Computed values

| formula | space group | system | theory | remark | e²Qq/h (⁵⁹Co) [MHz] |
|---|---|---|---|---|---|
| m-ZrO₂ | - | point defect Co(Zr), charge +1, spin 2, about C1 symmetry, nucleus: Co with 6 O at 1.73 to 2.19 Å, part of the defect and with the most spin | r2SCAN on HSE06 geometries | not checked against measurements; a lower, rearranged state exists; the ground state is unsure | 134 |
| wurtzite AlN | P6₃mc | point defect Co(Al), charge -2, spin 1, about C1 symmetry, nucleus: Co with 4 N at 2.06 to 2.14 Å, part of the defect and with the most spin | r2SCAN on HSE06 geometries | not checked against measurements | 23.3 |